| Formula | System | Functional | Remark | E_seg (vs. film center, < 0 favorable) [eV per Sm] |
|---|---|---|---|---|
| t-Hf0.5Zr0.5O2 (101) slab in vacuum (P42/nmc, 6 cation layers) | hkl for a, b, c = 3.6, 3.6, 5.2 Å, Hf and Zr on alternating planes, no adsorbates, 2 Sm_Hf and 1 V_O in each 45 Å² surface cell, dopants in cation layer 1 | PBEsol on r²SCAN+rVV10 geometries | the same calculation in r2SCAN+rVV10 missed its lab check; the doped film is only metastable; the doped film is only metastable with the dopants in the middle; includes a rearrangement of a face with the dopants in the middle | -0.744 |